| Crystal | Case | Method | Remark | Result |
|---|---|---|---|---|
| C_Pd in the outermost atomic layer of Pd(111) | C displaced from the lattice site after relaxation | BEEF-vdW on rescaled rev-vdW-DF2 geometries | the same calculation in rev-vdW-DF2 missed its lab check on pure metals | energy cost of replacing one palladium atom by carbon, relative to gaseous CH$_{4}$ less 2 H$_{2}$ and to solid palladium 2.15 eV; segregation energy relative to the equivalent site 4.5 Å below the surface (negative if this site is favored) -0.52 eV |
| uncovered (0001) face of ruthenium | C atom (in C6H14NSi; bonded to H, N and 2 C; one of 2 alike) of reacted SiH3(NiPr2) (split into C6H14NSi (on Ru) and 3 × H (on Ru)), adsorbed at an areal density of 0.99/nm² | RPBE ΔSCF on r²SCAN+rVV10 geometries | not checked against measurements; other products may be lower; the hole is probably overscreened in this small cell; a charge-transfer final state, so the main line may lie higher | core-level C 1s binding-energy shift (relative to C bonded to H, N and 2 C in gaseous SiH3(NiPr2), after adding the adsorbate-free surface's work function) -0.52 eV |
| amorphous MoO3 with 4.1 OH per nm² (a model of molybdenum's native oxide), carrying the product of O-H* + MoO2Cl2 → O-MoO2Cl* + HCl | H2 adsorbed, 1.46 nm² cell | transition-state theory on r²SCAN+rVV10 | not checked against measurements; one patch of a glass that a learned potential made; the precursor's own reaction is doubtful | lg(A/s⁻¹) for desorption of the undissociated molecule, T = 250 °C 11.6; log10 of the rate coefficient for molecular desorption in s⁻¹ at 150 °C 12.2; log10 of the rate coefficient for molecular desorption in s⁻¹ at 250 °C 12.1; log10 of the rate coefficient for molecular desorption in s⁻¹ at 350 °C 12.0; log10 of the rate coefficient for molecular desorption in s⁻¹ at 450 °C 11.9 |
| a-SiO$_{2}$ (4.1 OH/nm²) | H2 adsorbed on a full inhibitor layer of acetic acid (bound by AcOH + OH* → C2H3O2* + H2O; 3.4 per nm²), 1.45 nm² supercell | transition-state theory on r²SCAN+rVV10 | this method missed its lab check on layers' densities and losses; one patch of a glass that a learned potential made; the slab has a lower form | Arrhenius activation energy of molecular desorption at 250 °C 0.00 eV; lg(A/s⁻¹) for desorption of the undissociated molecule, T = 250 °C 12.9; log10 of the rate coefficient for molecular desorption in s⁻¹ at 150 °C 12.8; log10 of the rate coefficient for molecular desorption in s⁻¹ at 250 °C 12.8; log10 of the rate coefficient for molecular desorption in s⁻¹ at 350 °C 12.8; log10 of the rate coefficient for molecular desorption in s⁻¹ at 450 °C 12.8 |